r2SCAN+rVV10 predicts that the band of the O-H stretch of OH bonded to In (2 modes per cell) at the reacting site before the step In-O-H* + HfCl4 → In-O-HfCl3* + HCl (earlier: InMe3 binds at O-H and loses Me as CH4, then H2O replaces the grafted group's Me with OH, releasing CH4 (twice)) on α-cristobalite SiO2(101) with 4.9 single silanols per nm² (1.6 nm² cell) (remark: not checked against measurements) has an out-of-plane IR intensity per cell of 21 km/mol.
HSE06-D3(BJ)//r2SCAN+rVV10 gives the reaction O-H* + O-In(OH)2* → (O)2In(OH)* + H2O (condensation; following O-H* + InMe3 → O-InMe2* + CH4 and then O-InMe2* + H2O → O-InMe(OH)* + CH4 and then O-InMe(OH)* + H2O → O-In(OH)2* + CH4; the grafted In is bonded to one O and two OH of the surface) on hydroxylated α-Al2O3(0001), with 15.3 bridging OH per nm² (1.37 nm² cell) (remark: not checked against measurements) an activation energy E_a of 0.78 eV, a back-reaction barrier from the surface-bound products of 0.13 eV and an overall activation energy (maximum energy increase from any state to any later state, including desorption) of 1.32 eV.
DFT (r2SCAN) gives the copper–scandium complex (Cu_i–Sc_Hf) in monoclinic HfO2 (P21/c) (net spin 1 μB at charge -1 and 0 μB at charge -2) (remark: one charge is never the lowest (negative U); such energies were too low in their lab check) an optical ionization energy (vertical) for electron detrapping from charge -2 of 1.46 eV.
PBEsol (partly with r2SCAN force constants) + T-matrix and Boltzmann transport predicts that Pb on Ga's site in wurtzite GaN (P63mc) (charge -1, no free-carrier scattering, 1e20 defects/cm³, averaged over directions) (remark: the same calculation in r2SCAN missed its lab check on dopants that give free carriers; the defect's scattering is probably a little low) has a phonon thermal conductivity at 300 K with defect-induced force-constant changes but no mass difference of 96.1 W/(m·K).
HISS predicts that the vacancy–fluorine complex (v_C–F_C) in 4H-SiC (on the quasi-cubic site of C and the quasi-cubic site of C, net spin 1 μB at charge 0 and 0 μB at charge -1) (remark: one vibration describes it poorly; such values missed their lab check) has a Huang–Rhys factor S for relaxation in charge state 0 from the geometry of charge state -1 of 23, an energy of the effective phonon mode at charge 0, 1D configuration coordinate for the 0/-1 transition of 33 meV, a Huang–Rhys factor S for relaxation in charge state -1 from the geometry of charge state 0 of 20 and an energy of the effective phonon mode at charge -1, 1D configuration coordinate for the 0/-1 transition of 30 meV.
RPBE//rev-vdW-DF2 gives the reaction Rh(cod)(Cp)* → Rh(Cp)* + cod* on Rh(111) precovered with 1.3 (Cp) per nm² (1.57 nm² cell, cod: 1,5-cyclooctadiene) (remark: DFT didn't follow the whole path) a saddle-point energy with respect to the gaseous reactant of 2.66 eV.
rev-vdW-DF2 predicts that the reaction Ni(CH2CHCH2)* → Ni* + CH2CHCH2* on Si-terminated NiSi2(111) precovered with 15.6 Ni per nm² (1.15 nm² cell) (remark: the saddle has no imaginary mode on a rigid slab; DFT didn't follow the whole path) has a Ni–C distance in the transition state, breaking bond of 3.35 angstrom, a net Bader charge of the adsorbate at the transition state of -0.62 e and a zero-point energy correction to the forward activation energy of -0.04 eV.
ωB97M-V//r2SCAN+rVV10 predicts that PH3 on F/H-terminated AlN(10-10) (one F atop every surface Al, one H atop every surface N) (coverage 1.08 per nm², intact) (remark: not checked against measurements) has a ΔE_ads (negative means binding) of -0.41 eV.